Computed values

PBEsol gives MoP [P-6m2] a density of states within about 0.2 eV of the Fermi level of 0.388 states/eV per atom, a mean Fermi velocity of 6.258 10⁵ m/s, a Drude plasma energy (mean over directions) of 5.550 eV, a Drude plasma energy (in the basal plane) of 5.265 eV, a Drude plasma energy (along c) of 6.081 eV and a resistivity times mean free path, ρλ (mean over directions) of 11.02 10⁻¹⁶ Ω m².
rMS-RPBEl predicts that Ca₃Ag₂Si [P4/mmm, no. 123] has a density of states within about 0.2 eV of the Fermi level of 0.477 states/eV per atom.
WC gives YAlB [Cmcm, no. 63] (same cell size and shape as YAlC) a density of states within about 0.2 eV of the Fermi level of 0.610 states/eV per atom.
TM predicts that Zn₃Y [Pm3̄m, no. 221] has a density of states within about 0.2 eV of the Fermi level of 0.773 states/eV per atom and a mean Fermi velocity of 5.159 10⁵ m/s.
rVV10 predicts that Nb₂W₂CN₃ [Pmm2, no. 25] has a density of states within about 0.2 eV of the Fermi level of 0.296 states/eV per atom.
r2SCAN predicts that WMoSn [I4/mmm, no. 139] (at a pressure of 1.5 GPa) has a density of states within about 0.2 eV of the Fermi level of 0.286 states/eV per atom.
SCAN+rVV10 gives Hf₃Bi [Pm3̄n, no. 223] a density of states within about 0.2 eV of the Fermi level of 1.129 states/eV per atom.
MS-PBEl gives LaRu2Sb2 [I4/mmm] a density of states within about 0.2 eV of the Fermi level of 0.439 states/eV per atom.
r2SCAN+rVV10 gives HgSn₄SeTe₄ [I4mm, no. 107] (same cell size and shape as PbSn₄SeTe₄) (remark: doubtful) a density of states within about 0.2 eV of the Fermi level of 0.263 states/eV per atom.
PBEsol predicts that RuCu₃ [P6̄m2, no. 187] has a density of states within about 0.2 eV of the Fermi level of 0.778 states/eV per atom, a shear modulus (Hill average) of 66.93 GPa, a Young's modulus (Hill average) of 180.8 GPa, an elastic constant C11 of 313.7 GPa, an elastic constant C12 of 196.8 GPa and an elastic constant C13 of 119.0 GPa.
TM gives SrMgAg₅ [I4̄m2, no. 119] a density of states within about 0.2 eV of the Fermi level of 0.410 states/eV per atom.
HSE06 predicts that Zr2PdSi2 [Immm] has a density of states within about 0.2 eV of the Fermi level of 0.451 states/eV per atom.
optB88-vdW gives Ca₂NiPtIn₄ [Amm2, no. 38] a density of states within about 0.2 eV of the Fermi level of 0.428 states/eV per atom.
LDA gives tantalum tetraboride [P6₃/mmc, no. 194] a density of states within about 0.2 eV of the Fermi level of 0.261 states/eV per atom.
r2SCAN+rVV10 gives MnRh2 [C2/m] (on the lattice of MnPd2) a density of states within about 0.2 eV of the Fermi level of 1.083 states/eV per atom, a spin polarisation near the Fermi level of 36.97 % and a largest spin moment on one atom of 4.027 μB.
PBEsol predicts that Ti₂PdNi₃Al₂ [P4̄m2, no. 115] has a density of states within about 0.2 eV of the Fermi level of 0.831 states/eV per atom.